First-principles data

With HSE06 on r²SCAN geometries, we obtain for an O atom (bonded to 2 In and 1 Ga at 1.80 to 2.20 Å) in InGaZnO₄ in a low-density amorphous state at 5.24 g/cm³ (defect-free, quenched sample 3) (remark: such values missed their lab check; a learned potential made the glass) an oxygen-17 quadrupolar coupling C_Q of 4.57 MHz.